First-principles data

Compound	Space group	Case	Method	Remark	Result
HgMnSSe	No. 8	at the lattice parameters of HgZnSSe	HSE06	-	largest atomic spin magnetic moment 4.495 μ_B
Co2ScO6	P-31m	-	LDA	doubtful: it includes the strain energy of another functional's geometry	formation energy -2.07 eV per atom
Co2ZrSi2	No. 139	(100) in-plane biaxial strain of +1.5%	HSEsol	-	density of electronic states g(E) within roughly 0.2 eV on either side of the Fermi level 0.295 states/eV per atom
AgInGa5	No. 123	-	HSE06	-	average volume per atom 20.4 Å³/atom
SnMoS4	No. 10	-	rVV10	-	bulk modulus K 42 GPa
PtSeO4	No. 63	-	HSE06	-	me* 0.46 m_0
MgBeZn2Se4	No. 121	-	PBEsol	-	formation energy -0.82 eV per atom
NiGe	C2/m	+0.5% biaxial strain in the (001) plane	BEEF-vdW	-	density of electronic states g(E) within roughly 0.2 eV on either side of the Fermi level 0.394 states/eV per atom